Nb2Re2S7Te (#6) | rVV10 | volume 20 Å³/atom
CuIn4ScO8 (#216) | MACE-MPA-0 (machine-learned potential) | volume 13 Å³/atom